First-principles data

Task: estimate the r²SCAN+rVV10 result for Sr3Hg12TeS14 (space group #5).
Answer: compression modulus 23 GPa